[r²SCAN+rVV10] vitreous As₂Se₃, reaction Se-Se + HF → Se-F + H-Se of one molecule with one Se-Se bond, at one 2.33 Å bond picked as typical, with the attacked Se bonded to 1 Se and 1 As, and the leaving Se to 1 Se and 1 As at an angle of 103° to the bond, at the transition state (remark: a learned potential made the glass; the highest of 2 saddles): Bader charge of the attacked Se = 0.07 e, Bader charge of the leaving Se = -0.08 e, Bader charge of the molecule's F = -0.69 e, Bader charge of the transferred H = -0.01 e